Computed values

* wurtzite ZnO with Be on 4.17% of the cation sites, stress-free, one quasi-random Zn46Be2O48 cell, uniform polarization reversal through the layered hexagonal structure: HSE06 on r2SCAN+rVV10 geometries (remark: not checked against measurements) ferroelectric switching barrier 147.4 meV per formula unit
* Y-doped wurtzite Ga0.75Sc0.25N with Y on 2.08% of cation sites, cell relaxed to zero stress, single Ga35Sc12YN48 SQS, lowest-energy polarization inversion path found with no imposed uniformity, 48 f.u.: r2SCAN+rVV10 (remark: not checked against measurements) ferroelectric switching barrier 93.0 meV per formula unit